At the r2SCAN+rVV10 level, a surface O atom (bonded to H and 2 Ga; level with the adsorbate-free surface's top heavy atom) beside the adsorbed product of the step NH3 → NH2* + H* (NH3 dissociates at a bond to H) on pristine (010) facet of β-phase Ga<sub>2</sub>O<sub>3</sub> (coverage 0.73 per nm²) (remark: the surface is metastable, as it has a lower form; the product may have lower forms) shows an internuclear distance of the oxygen-hydrogen bond of 0.96 Å, a distance from O to its nearest bonded Ga neighbour of 1.89 Å and a length of the longest oxygen–gallium bond of 2.04 Å. At the r2SCAN+rVV10 level, a surface O atom (bonded to H and Si, and to Sr of the adsorbate; 0.4 Å below the adsorbate-free surface's top heavy atom) beside intact adsorbed SrCp2 on hydroxylated α-cristobalite SiO<sub>2</sub>(101) (single silanols, 4.9 OH/nm²) (coverage 0.61 per nm²) shows an internuclear distance of the oxygen-hydrogen bond of 0.98 Å, an internuclear distance of the oxygen-silicon bond of 1.62 Å and an O–Sr bond length to the adsorbate of 2.89 Å. According to r2SCAN+rVV10, a surface O atom (bonded to H and Ti, and to Ga of the adsorbate; donating an H bond to O; 0.1 Å below the adsorbate-free surface's top heavy atom) beside intact adsorbed GaMe3 on hydroxyl-covered anatase TiO<sub>2</sub>(001) with a terminal OH density of 4.7 × 10¹⁴ cm⁻² (coverage 0.78 per nm²) (remark: the real surface's full reconstruction is left out) has an internuclear distance of the oxygen-hydrogen bond of 1.01 Å, an internuclear distance of the oxygen-titanium bond of 1.82 Å, an O–Ga bond length to the adsorbate of 2.13 Å and a H···O distance of the donated hydrogen bond of 1.52 Å. According to r2SCAN+rVV10, a surface O atom (bonded to H and Hf, and to In of the adsorbate; 0.1 Å above the adsorbate-free surface's top heavy atom) beside intact adsorbed InCl3 on (-111)-oriented monoclinic HfO<sub>2</sub> after surface hydroxylation (2.3 × 10¹⁴ terminal and 2.3 × 10¹⁴ bridging OH groups/cm²) (coverage 0.76 per nm²) has an internuclear distance of the oxygen-hydrogen bond of 0.96 Å, an internuclear distance of the oxygen-hafnium bond of 2.11 Å and an O–In bond length to the adsorbate of 2.12 Å. At the r2SCAN+rVV10 level, a surface O atom (bonded to H and Al, and to Zr of the adsorbate; 0.1 Å below the adsorbate-free surface's top heavy atom) beside the adsorbed product of the step O-H* + ZrCp(NMe2)3 → O-Zr(C5H5)(NMe2)2* + HNMe2 on hydroxylated α-Al2O3(0001), with 5.1 terminal OH and 5.1 bridging OH per nm² (coverage 0.73 per nm²) (remark: the product may have lower forms) shows an internuclear distance of the oxygen-hydrogen bond of 0.97 Å, an internuclear distance of the oxygen-aluminum bond of 1.83 Å and an O–Zr bond length to the adsorbate of 2.15 Å. According to r2SCAN+rVV10, a surface O atom (bonded to H and 3 Y; 0.5 Å below the adsorbate-free surface's top heavy atom) beside reacted HCOOH (split into CHO2 (on Y) and H (on O)) on Y<sub>2</sub>O<sub>3</sub>(111) (bixbyite, fluorinated, bridging F at 3.1 nm⁻²) (coverage 0.52 per nm²) (remark: other products may be lower) has an internuclear distance of the oxygen-hydrogen bond of 0.96 Å, a distance from O to its nearest bonded Y neighbour of 2.34 Å and a length of the longest oxygen–yttrium bond of 2.45 Å. At the r2SCAN+rVV10 level, an O atom (in OH; bonded to H, and to Ge of the surface) of reacted atomic O (turned into OH (with H from the slab, on Ge)) on Ge(100)-(2×1), with one H on each dimer atom (coverage 0.78 per nm²) (remark: other products may be lower) shows an internuclear distance of the oxygen-hydrogen bond of 0.96 Å, an adsorbate–substrate bond distance d(O–Ge) of 1.80 Å and a height relative to the topmost heavy atom of the surface before adsorption of 1.6 Å. At the r2SCAN+rVV10 level, an O atom (bonded to H and C; donating an H bond to O) of intact adsorbed 2,2,6,6-tetramethyl-3,5-heptanedione (enol) on (0001) face of ruthenium with 25% of its hcp hollows filled by oxygen in a 2×2 superstructure (coverage 0.57 per nm²) shows an internuclear distance of the oxygen-hydrogen bond of 1.02 Å, an internuclear distance of the oxygen-carbon bond of 1.33 Å, a H···O distance of the donated hydrogen bond of 1.52 Å and a height relative to the topmost heavy atom of the surface before adsorption of 1.5 Å. According to r2SCAN+rVV10, an O atom (bonded to H and C, and to Pd of the surface) of intact adsorbed iPrOH on pristine Pd(111) (coverage 0.95 per nm²) has an internuclear distance of the oxygen-hydrogen bond of 0.97 Å, an internuclear distance of the oxygen-carbon bond of 1.45 Å, an adsorbate–substrate bond distance d(O–Pd) of 2.30 Å and a height relative to the topmost heavy atom of the surface before adsorption of 2.3 Å. According to r2SCAN+rVV10, a surface O atom (bonded to H and 2 La, and to Zr of the adsorbate; level with the adsorbate-free surface's top heavy atom) beside the adsorbed product of the step O-Zr(NMe2)3* + H2O → O-Zr(NMe2)2(OH)* + HNMe2 (earlier: Zr(NMe2)4 binds at O-H and loses NMe2 as HNMe2) on hydroxylated hexagonal La2O3(0001), with 10.0 OH per nm² (coverage 0.83 per nm²) (remark: one of several forms of this termination; the surface is metastable, as it has a lower form; the product may have lower forms) has an internuclear distance of the oxygen-hydrogen bond of 0.96 Å, a distance from O to its nearest bonded La neighbour of 2.55 Å, a length of the longest oxygen–lanthanum bond of 2.56 Å and an O–Zr bond length to the adsorbate of 2.25 Å. At the r2SCAN+rVV10 level, a surface O atom (bonded to H, and to Si of the adsorbate; donating an H bond to O; 0.3 Å above the adsorbate-free surface's top heavy atom) beside reacted SiHCl3 (split into Cl3HOSi (with OH from the slab, with no bond to the surface) and H (on Si)) on Si<sub>0.5</sub>Ge<sub>0.5</sub>(100) surface with OH bound to the Si atom and H to the Ge atom of each dimer, on alternating sides of the row (coverage 0.82 per nm²) (remark: one random arrangement of the alloy; other products may be lower) shows an internuclear distance of the oxygen-hydrogen bond of 0.99 Å, an O–Si bond length to the adsorbate of 1.60 Å and a H···O distance of the donated hydrogen bond of 1.70 Å.